First-principles data

At the DFT (r2SCAN) level, Ni at the coincidence interface of Ru(0001) with β-Si3N4(0001) (one solute atom per 1.58 nm², matched at 25:3 surface cells, rotated by 30°, Si3N4 strained by 2.6% and 2.6%) (remark: not checked against measurements; an idealized interface, with no sites tried inside the Si3N4; includes a transfer of charge that parted faces wouldn't have) shows a free-surface segregation energy of a solute from a substitutional site in bulk Ru to the Si3N4 fracture surface (negative if bound) of -0.03 eV. According to B2GP-PLYP-D3(BJ)//ωB97X-D3(BJ), the gas-phase dissociative electron attachment e⁻ + ZnHI → ZnI + H⁻ (remark: not checked against measurements) has a thermodynamic threshold (T = 0 K) of 2.62 eV.